DFT results

r²SCAN gives the (111) facet of zirconium nitride (ZrN) [Fm-3m] (15.9 Å thick slab, stepped cut, 6.49 × 6.49 Å surface cell, γ = 60°, Zr atom 1.08 Å below the topmost atom on one of the two faces) (remark: r2SCAN probably overstates the clean faces' magnetism) a partial charge from Bader analysis of 1.73 e, a d_min(Zr-N) of 2.075 Å and a local magnetic moment of 0.00 μ_B.
r²SCAN gives the (001) facet of palladium silicide (PdSi) [Pnma] (MnP-type structure, axes b < a < c, 18.4 Å slab, with a stepped cut in a cell of 6.56 × 6.56 Å at 116°, for the Pd atom 0.98 Å below the outermost atom) a partial charge from Bader analysis of -0.68 e and a d_min(Pd-Si) of 2.389 Å.
r²SCAN gives the (001) facet of O2 Si1 [P4₂/mnm] (rutile-structure slab of 16.0 Å, stepped cleavage in a 5.92 × 5.92 Å cell, O atom at a depth of 1.43 Å from the outermost atom) (remark: may depend on the slab's thickness) a partial charge from Bader analysis of -1.63 e and a d_min(O-Si) of 1.674 Å.